{"formula": "Cd5Mg3S7Se", "sg": "R3m", "xc": "LAK", "electron effective mass [electron masses]": 0.24}
{"formula": "barium lead tin oxide Ba2PbSn3O9", "sg": "P4/mmm", "case": "[100] axis strained by +3%, remaining dimensions unchanged", "xc": "r2SCAN", "electron effective mass [electron masses]": 0.22}
{"formula": "thallium lead iodide TlPbI3", "sg": "Pm-3m", "xc": "SCAN", "electron effective mass [electron masses]": 0.16}
{"formula": "tungsten molybdenum oxide W3MoO12", "sg": "Amm2", "case": "-1.2% [010] uniaxial strain", "xc": "PBE", "electron effective mass [electron masses]": 0.24}
{"formula": "Sc3AlO6", "sg": "R32", "xc": "LDA", "remark": "doubtful", "electron effective mass [electron masses]": 5.21}
{"formula": "akimotoite (MgSiO3)", "case": "under biaxial strain of -3% in the (0001) plane", "xc": "PBE", "electron effective mass [electron masses]": 0.41}
{"formula": "lithium scandium oxide LiScO2", "sg": "P-6m2", "xc": "PBEsol", "remark": "doubtful", "electron effective mass [electron masses]": 0.87}
{"formula": "magnesium zinc oxide MgZnO2", "sg": "P4/mmm", "case": "[100] axis strained by +2%, remaining dimensions unchanged", "xc": "PBE", "electron effective mass [electron masses]": 0.25}
{"formula": "GeSi6C7", "sg": "R3m", "xc": "AM05", "electron effective mass [electron masses]": 0.41}
{"formula": "hafnium zirconium titanium oxide HfZrTiO6", "sg": "P3m1", "xc": "mBJ", "remark": "doubtful", "electron effective mass [electron masses]": 2.70}
{"formula": "AlSiGeNbO8", "sg": "I-4m2", "xc": "PBE", "electron effective mass [electron masses]": 1.63}
{"formula": "AlBN2", "sg": "Cm", "xc": "PW91", "electron effective mass [electron masses]": 0.75}
{"formula": "MoSeTe", "sg": "P-6m2", "xc": "rev-vdW-DF2", "electron effective mass [electron masses]": 0.70}
{"formula": "titanium oxide TiO2", "sg": "P63/mmc", "xc": "PBE", "electron effective mass [electron masses]": 1.03, "lab value": "TiO2 (anatase, I41/amd): electron mass 1 m_e (smallest effective mass, slightly oxygen-deficient)"}
{"formula": "CdSnO3", "sg": "R32", "xc": "r2SCAN", "electron effective mass [electron masses]": 0.19}
{"formula": "ScB5N6", "sg": "R32", "case": "under 1.5 GPa", "xc": "PBE+D3(BJ)", "electron effective mass [electron masses]": 0.65}